{"formula": "CaScSe2", "sg": "P4/mmm", "xc": "SG4", "mean atomic volume [Å³ per atom]": 22.0}